Computed values

Crystal & Case & Method & Remark & Nuclear quadrupole coupling constant C_Q of ¹⁷O [MHz] \\
\hline
amorphous InGaZnO4 (cooled at 3 K/ps) & O atom (bonded to 1 In, 2 Ga and 1 Zn; to 1 In, 1 Ga and 1 Zn without the defect; 3.26 Å from the defect) at interstitial H (charge -1; as a hydroxyl; nearest metals Ga at 2.4 Å, In at 2.7 Å, Ga at 2.7 Å, In at 2.9 Å and Ga at 3.2 Å) & HSE06 on r²SCAN geometries & such values missed their lab check; a learned potential made the glass; it may ionize in a larger cell; metals trap two of the electrons, and in HSE06 such forms are almost never as stable as charge +1 & -3.87 \\